DFT results

| Compound | Space group | System | experiment | Method | Remark | Result |
|---|---|---|---|---|---|---|
| YTiP2 | R-3m | - | - | DFT-HSE06 | - | density of states within about 0.2 eV of the Fermi level 0.435 states/eV per atom; mean Fermi velocity 5.365 10⁵ m/s |
| CeFeGe$_3$ | I4mm, tetragonal | uniaxial strain ∥ [001]: +2% | - | rev-vdW-DF2 | doubtful: the average over energy may be far from the value at the Fermi level itself, and can even change the other way | density of states within about 0.2 eV of the Fermi level 1.710 states/eV per atom |
| W2MoGeC4 | P3m1 | on the lattice of W2MoSiC4 | - | DFT-HSE06 | - | density of states within about 0.2 eV of the Fermi level 0.323 states/eV per atom |
| K$_2$VI$_3$F | Immm, orthorhombic | - | - | optB88-vdW | - | density of states within about 0.2 eV of the Fermi level 0.324 states/eV per atom; spin polarisation near the Fermi level 100 %; largest spin moment on one atom 2.632 μB |
| Pt | P6$_3$/mmc, hexagonal | - | - | N12 | - | density of states within about 0.2 eV of the Fermi level 1.827 states/eV per atom; mean Fermi velocity 3.222 10⁵ m/s; energy relative to the fcc structure 28.55 meV/atom |
| HfTiVN3 | Imm2 | - | - | DFT-r2SCAN | - | density of states within about 0.2 eV of the Fermi level 0.513 states/eV per atom |
| Hf$_2$OSe | P6$_3$/mmc, hexagonal | - | - | BLYP | - | density of states within about 0.2 eV of the Fermi level 0.324 states/eV per atom |
| MnPd | Cmmm | - | MnPd (P4/mmm): ordered moment = 4.4 μB (for Mn, neutron diffraction) | DFT-r2SCAN | not the ground state | density of states within about 0.2 eV of the Fermi level 0.411 states/eV per atom; spin polarisation near the Fermi level -32.62 %; largest spin moment on one atom 4.201 μB |
| LaTi2InC | P4/mmm | on the lattice of LaTi2AlC | - | WC | - | density of states within about 0.2 eV of the Fermi level 0.951 states/eV per atom; spin polarisation near the Fermi level 8.39 %; largest spin moment on one atom 0.109 μB |
| Sr2OsGa | R3m | - | - | DFT-HSE06 | - | density of states within about 0.2 eV of the Fermi level 0.605 states/eV per atom |
| TiZrIn | I4mm, tetragonal | - | - | DFT-PBEsol | - | density of states within about 0.2 eV of the Fermi level 0.719 states/eV per atom; mean Fermi velocity 3.111 10⁵ m/s; Drude plasma energy (mean over directions) 3.355 eV; Drude plasma energy (in the basal plane) 3.934 eV; Drude plasma energy (along c) 1.680 eV; resistivity times mean free path, ρλ (mean over directions) 16.23 10⁻¹⁶ Ω m² |
| BaAuIn$_2$Ge | I4mm, tetragonal | constrained to the BaAuAl$_2$Ge lattice | - | OFR2 | - | density of states within about 0.2 eV of the Fermi level 0.271 states/eV per atom |
| A15 Nb$_3$Ir | - | - | - | DFT (LDA) | - | density of states within about 0.2 eV of the Fermi level 0.707 states/eV per atom |
| LaCaSi$_4$ | P$\bar{3}$m1, trigonal | constrained to the SrCaSi$_4$ lattice | - | DFT-PBEsol | - | density of states within about 0.2 eV of the Fermi level 0.359 states/eV per atom; Drude plasma energy (mean over directions) 4.129 eV; Drude plasma energy (in the basal plane) 4.582 eV; Drude plasma energy (along c) 3.026 eV; resistivity times mean free path, ρλ (mean over directions) 19.20 10⁻¹⁶ Ω m²; resistivity times mean free path, ρλ (in the basal plane) 15.82 10⁻¹⁶ Ω m² |
| Ge$_7$C | Amm2, orthorhombic | +1.6% biaxial strain in (001), no Poisson relaxation | - | DFT (LDA) | - | density of states within about 0.2 eV of the Fermi level 0.103 states/eV per atom; energy relative to the unstrained cell 5.871 meV/atom; mean in-plane stress, positive in tension 2.959 GPa |
| LuB$_2$C$_2$ | P4/mbm, tetragonal | - | - | DFT-r2SCAN | - | density of states within about 0.2 eV of the Fermi level 0.153 states/eV per atom |
| BaCrNiAs$_2$ | I$\bar{4}$m2, tetragonal | at a pressure of 4 GPa | - | DFT-r2SCAN | doubtful | density of states within about 0.2 eV of the Fermi level 0.304 states/eV per atom; spin polarisation near the Fermi level 94.82 %; largest spin moment on one atom 2.751 μB |
| TiAgAl$_3$ | P3m1, trigonal | constrained to the TiCuAl$_3$ lattice | - | DFT-HSE06 | - | density of states within about 0.2 eV of the Fermi level 0.449 states/eV per atom |
| BaGaGeF | P4/nmm, tetragonal | - | - | SG4 | - | density of states within about 0.2 eV of the Fermi level 0.097 states/eV per atom |
| SrAu2GeS2Se2 | C2 | on the lattice of SrAg2GeS2Se2 | - | DFT-PBEsol | - | density of states within about 0.2 eV of the Fermi level 0.071 states/eV per atom |
| Zr$_2$VIn$_3$ | R$\bar{3}$m, rhombohedral | - | - | DFT-r2SCAN | - | density of states within about 0.2 eV of the Fermi level 0.546 states/eV per atom; spin polarisation near the Fermi level 17.94 %; largest spin moment on one atom 2.129 μB |
| TiAu$_4$ | I4/m, tetragonal | uniaxial strain ∥ [100]: +1.5% | - | WC | - | density of states within about 0.2 eV of the Fermi level 0.655 states/eV per atom |
| Hf4AgSnN2 | P-6m2 | - | - | HISS | - | density of states within about 0.2 eV of the Fermi level 0.299 states/eV per atom |
| L12 CrNi$_3$ | Pm$\bar{3}$m, cubic | - | - | DFT-r2SCAN | - | density of states within about 0.2 eV of the Fermi level 1.076 states/eV per atom; mean Fermi velocity 2.136 10⁵ m/s; spin polarisation near the Fermi level 79.76 %; largest spin moment on one atom 2.667 μB |
| Hf$_4$PtPd | P4/mmm, tetragonal | uniaxial strain ∥ [001]: -2.4% | - | r2SCAN+SOC | - | density of states within about 0.2 eV of the Fermi level 0.506 states/eV per atom; energy relative to the unstrained cell 3.658 meV/atom; uniaxial stress, positive in tension -2.417 GPa |
| Ta$_2$Nb$_2$GeSi | P4mm, tetragonal | constrained to the Ta$_2$Zr$_2$GeSi lattice | - | vdW-DF3-opt1 | - | density of states within about 0.2 eV of the Fermi level 0.551 states/eV per atom |
| MoGeSi | F222, orthorhombic | constrained to the TiGeSi lattice | - | DFT-PBEsol | - | density of states within about 0.2 eV of the Fermi level 0.171 states/eV per atom |
| W3Te | Pm-3n | on the lattice of Nb3Te | - | MS-PBEl | - | density of states within about 0.2 eV of the Fermi level 0.669 states/eV per atom |
| B20 PtAl | P2$_1$3, cubic | biaxial ε$_∥$ = -1.6%, (111) plane | - | DFT-r2SCAN | - | density of states within about 0.2 eV of the Fermi level 0.186 states/eV per atom; energy relative to the unstrained cell 7.678 meV/atom; mean in-plane stress, positive in tension -5.407 GPa |
| Cr$_5$Pt | Cmmm, orthorhombic | - | - | AM05 | doubtful | density of states within about 0.2 eV of the Fermi level 0.729 states/eV per atom; spin polarisation near the Fermi level 31.21 %; largest spin moment on one atom 1.941 μB |
| BaIrRhO$_6$ | P312, trigonal | uniaxial strain ∥ [0001]: -1% | - | LAK | - | density of states within about 0.2 eV of the Fermi level 0.374 states/eV per atom |
| ScZrN$_2$ | P4/mmm, tetragonal | - | - | LAK | - | density of states within about 0.2 eV of the Fermi level 0.220 states/eV per atom; mean Fermi velocity 8.779 10⁵ m/s |